[PET-OMAD-S (machine-learned potential)] LaIrPdAs2 (space group P4/nmm), Sn substituting for As (5-fold site), 1 in 16: substitution energy E_sub = 0.22 eV
[r2SCAN meta-GGA] lanthanum diselenide (LaSe2) (space group C2/m), point defect As_{Se} (next to 4 La and 1 Se), substitution level 1/16 (remark: doubtful: the cells may differ in a second way, such as a distortion that only some of them made, so their differences needn't come from the stated change): substitution energy E_sub = 1.70 eV
[SevenNet-0 (machine-learned potential)] Li5Tl2 (space group R-3m), Cd substituting for Tl, 1 in 8: substitution energy E_sub = 0.08 eV
[rVV10] β-PbO (space group Pbcm), Na substituting for Pb, 1 in 16: substitution energy E_sub = 0.66 eV
[r2SCAN meta-GGA] olivine-type cobalt(III) phosphate, point defect Mg_{Co}, substitution level 1/8 (remark: not the ground state): substitution energy E_sub = -3.05 eV
[MACE-MPA-0 (machine-learned potential)] chalcopyrite AgGaS2 (space group I-42d), V substituting for Ag, 1 in 8: substitution energy E_sub = 0.30 eV
[rev-vdW-DF2] CGaTa2 MAX phase, point defect Pb_{Ta}, substitution level 1/16 (remark: doubtful: it includes the strain energy of another functional's geometry): substitution energy E_sub = 5.44 eV
[MS-B86bl] CaV2O5 (space group P21/m), Cl substituting for O (next to 3 V), 1 in 20 (remark: doubtful: it includes the strain energy of another functional's geometry): substitution energy E_sub = 4.14 eV
[r2SCAN meta-GGA] Ba2O7Si2Zn (space group C2/c), point defect S_{O} (site 4 of 4), substitution level 1/14: substitution energy E_sub = 3.23 eV
[PET-OMAD-S (machine-learned potential)] hafnium disilicide (HfSi2) (space group C2/c), point defect Ga_{Hf}, substitution level 1/10: substitution energy E_sub = 3.68 eV
[r2SCAN+rVV10] tetragonal lead(II) titanate, point defect P_{Ti}, substitution level 1/8 (remark: doubtful: it relaxed to a cell whose proportions differ from the given one's by over 8%): substitution energy E_sub = 5.55 eV
[DFT (PBEsol)] γ-Y2Si2O7 (space group P21/c), In substituting for Si, 1 in 8: substitution energy E_sub = 7.54 eV
[SCAN+rVV10] SnSb3 (space group Pmm2), Bi substituting for Sb (next to 2 Sb and 4 Sn), 1 in 24 (remark: doubtful: it includes the strain energy of another functional's geometry): substitution energy E_sub = 0.51 eV
[TM] hexagonal close-packed yttrium, point defect Zr_{Y}, substitution level 1/36 (remark: doubtful: it includes the strain energy of another functional's geometry): substitution energy E_sub = 0.43 eV
[GAM] Y3Ni6Al2 (space group Im-3m), Sn substituting for Al, 1 in 8: substitution energy E_sub = 0.16 eV
[MS-B86bl] AgF6Rh (space group R-3), point defect Bi_{Ag}, substitution level 1/4 (remark: doubtful: it includes the strain energy of another functional's geometry): substitution energy E_sub = -4.79 eV
[DFT-LDA] scheelite-type calcium molybdenum oxide (space group I41/a), point defect Ga_{Ca}, substitution level 1/4 (remark: doubtful: it includes the strain energy of another functional's geometry): substitution energy E_sub = 5.97 eV
[r2SCAN+rVV10] Ba2InO6Os (space group Fm-3m), point defect Sr_{Ba}, substitution level 1/8 (remark: not the ground state): substitution energy E_sub = 0.24 eV
[MACE-MPA-0 (machine-learned potential)] NbS7SeW3 (space group Cm), point defect Sb_{S} (site 4 of 7), substitution level 1/14 (remark: doubtful: it includes the strain energy of another functional's geometry): substitution energy E_sub = 1.95 eV
[HSE06 hybrid DFT] Ag5InSn (space group P4/mmm), point defect Ga_{Sn}, substitution level 1/4 (remark: doubtful): substitution energy E_sub = 0.07 eV
[DFT-LDA] Al3As7Ga4 (space group Imm2), point defect P_{As} (site 4 of 7), substitution level 1/14 (remark: doubtful: it includes the strain energy of another functional's geometry): substitution energy E_sub = -0.14 eV
[DFT (PBEsol)] monoclinic WO3 (space group P21/c), Pd substituting for W (site 1 of 2), 1 in 8 (remark: doubtful): substitution energy E_sub = 10.89 eV
[r2SCAN meta-GGA] Cs2Ni3S4 (space group P63/mmc), point defect Se_{S} (site 1 of 2), substitution level 1/16: substitution energy E_sub = 0.34 eV
[PET-OMat-S (machine-learned potential)] Fe4MgTi (space group F-43m), point defect Mn_{Mg}, substitution level 1/4: substitution energy E_sub = 0.14 eV